{"compound": "WPI", "space_group": "P63mc", "system": "sheet, 1 layer", "method": "LDA", "work function [eV]": 3.34}
{"compound": "15R-ZnS", "system": "(11-20) face, 5.7 Å film", "method": "LDA", "electron affinity [eV]": 3.59, "experiment": "ZnS (cubic, F-43m): electron affinity = 3.9 eV (298 K)"}
{"compound": "ordered Sn0.125Ge0.125Si0.75O2", "space_group": "No. 5", "system": "neutral O vacancy (site 4 of 8), 24-atom cell, from the pure elements", "method": "r2SCAN", "formation energy [eV]": 3.67}
{"compound": "alpha-SnO", "system": "sheet, 3 layers", "method": "PBE+D3(BJ)", "mean distance to the nearest neighbour [Å]": 2.244, "height between the outermost atoms [Å]": 11.93, "mean spacing of the layers [Å]": 4.792}
{"compound": "ordered Hf0.5Zr0.5Se1.5Te0.5", "space_group": "No. 6", "system": "sheet, 1 layer", "method": "LDA", "formation energy [eV/atom]": -1.18}
{"compound": "ordered SrHf0.5Ti0.5O3", "space_group": "No. 87", "system": "(100) face, 8.4 Å film", "method": "PBEsol", "mean distance to the nearest neighbour [Å]": 2.038, "distance between the film's outermost nuclei [Å]": 7.619, "shortest distance between two atoms [Å]": 1.760}
{"compound": "Li2AuGa", "space_group": "F-43m", "system": "(110) surface, 10.9 Å film", "method": "r2SCAN", "mean distance to the nearest neighbour [Å]": 2.604, "distance between the film's outermost nuclei [Å]": 8.889, "shortest distance between two atoms [Å]": 2.551}
{"compound": "B1 HfC", "system": "(001) face, 11.5 Å film", "method": "PET-MAD-S 1.6 (machine-learned potential)", "surface energy [J/m2]": 1.82, "experiment": "HfC (phase not stated): mean surface energy = 2.13 J/m² (1723 K, multiphase equilibrium)"}
{"compound": "Al6AsP5", "space_group": "No. 157", "method": "RPBE", "hole mass (harmonic mean over directions) [m_e]": 0.419}
{"compound": "3R-MoS2", "space_group": "No. 160", "system": "sheet, 3 layers", "method": "LDA (VWN)", "calculated smallest direct gap [eV]": 1.576}
{"compound": "WSeS", "space_group": "No. 2", "system": "P-on-Se substitution (site 1 of 2), 1 in 8", "method": "rev-vdW-DF2", "remark": "doubtful: it includes the strain energy of another functional's geometry", "substitution energy [eV]": 1.18}
{"compound": "Bi2Sb2Se3S3", "space_group": "Pm", "method": "PBE+D3(BJ)", "remark": "doubtful: the gap is so narrow that the bands may be inverted", "hole mass (harmonic mean over directions) [m_e]": 0.416}
{"compound": "ordered Ge0.5Si0.5O2", "space_group": "No. 65", "method": "PBEsol+D3(BJ)", "remark": "doubtful: it includes the strain energy of another functional's geometry", "formation energy [eV/atom]": -2.27}
{"compound": "Th2S3-type Ti2O3", "space_group": "Pnma", "system": "(100) surface, 3.9 Å film", "method": "PBE", "calculated smallest direct gap [eV]": 0.567}
{"compound": "Ge3CSi12", "space_group": "No. 119", "method": "GFN1-xTB (tight binding)", "volume [Å³/atom]": 20.8}
{"compound": "SnGe2SeTe2", "space_group": "No. 156", "method": "PBE", "mean electron effective mass [m_e]": 0.32}
{"compound": "ordered Hf0.5Ti0.5O2", "space_group": "No. 13", "method": "AM05", "calculated band gap [eV]": 2.78, "experiment": "Hf0.5Ti0.5O2 (orthorhombic, Pbcn): optical gap = 3.42 eV (film, annealed, indirect allowed transition, XPS Hf:Ti 0.38:0.62, optical absorption)"}
{"compound": "MgZnSSe", "space_group": "R3m", "system": "(11-20) surface, 8.1 Å film", "method": "WC", "ionization energy [eV]": 6.11}
{"compound": "MgSeO", "space_group": "No. 146", "method": "PBE", "calculated widest gap near the Fermi level [eV]": 1.386, "calculated gap between filled and empty levels [eV]": 1.386}
{"compound": "Pd4Au3Ag2In3", "space_group": "No. 44", "system": "(010) face, 12.6 Å film", "method": "PBE", "mean distance to the nearest neighbour [Å]": 2.837, "distance between the film's outermost nuclei [Å]": 10.46, "shortest distance between two atoms [Å]": 2.776}
{"compound": "ordered Mg0.5Zn0.5O", "space_group": "No. 166", "system": "neutral Zn vacancy, 28-atom cell", "method": "LDA (VWN)", "remark": "doubtful: the moment doesn't fit the electron count, so bands are partly filled on this k-mesh", "calculated widest gap near the Fermi level [eV]": 2.912, "calculated gap between filled and empty levels [eV]": 0.000, "experiment": "Mg0.5Zn0.5O (alloy): band gap = 4.5 eV (film)"}
{"compound": "Nb4CN2", "space_group": "No. 119", "system": "O-on-N substitution (site 2 of 2), 1 in 10", "method": "r2SCAN", "density of states within about 0.4 eV of the Fermi level [states/eV per atom]": 0.427}
{"compound": "SnGe4C", "space_group": "No. 156", "method": "PBEsol", "density of states within about 0.4 eV of the Fermi level [states/eV per atom]": 0.201}
{"compound": "ZrTiSi4", "space_group": "F222", "method": "PW91", "density of states within about 0.4 eV of the Fermi level [states/eV per atom]": 0.347}
{"compound": "wurtzite InP", "system": "(10-10) face, 3.6 Å film", "method": "PBE", "ionization energy [eV]": 5.20, "experiment": "InP (F-43m): ionisation energy = 5.7 eV (photoemission threshold)"}
{"compound": "Si3C2Ge", "space_group": "P21", "system": "As substituting for C (site 1 of 2), 1 in 8", "method": "PET-OMat-S (machine-learned potential)", "substitution energy [eV]": 1.73}
{"compound": "pyrochlore La2Zr2O7", "method": "r2SCAN", "calculated band gap [eV]": 4.56}
{"compound": "Co2Cu", "space_group": "No. 10", "system": "Pd-on-Cu substitution, 25% Pd", "method": "PBEsol", "lattice constant a [Å]": 4.386, "lattice constant b [Å]": 2.477, "lattice constant c [Å]": 6.116, "mean distance from the doped site to its 12 nearest neighbours [Å]": 2.523, "change in volume per atom [%]": 3.267}
{"compound": "Ni3Cu", "space_group": "No. 139", "system": "(100) face, 7.1 Å film", "method": "SevenNet-l3i5 (machine-learned potential)", "surface energy [J/m2]": 1.94}
{"compound": "1T-TiSe2", "space_group": "P-3m1", "method": "PBE", "density of states within about 0.2 eV of the Fermi level [states/eV per atom]": 0.308, "mean Fermi velocity [10⁵ m/s]": 4.227}
{"compound": "CsRbSBr3I3", "space_group": "No. 160", "method": "PBEsol", "remark": "doubtful", "mean electron effective mass [m_e]": 0.27}
{"compound": "Ga2LaYO6", "space_group": "R32", "method": "r2SCAN", "remark": "doubtful: the cell and its end members may not have kept one structure", "energy of mixing from GaLaO3 and GaYO3 in the R-3c structure [meV/atom]": 12.51}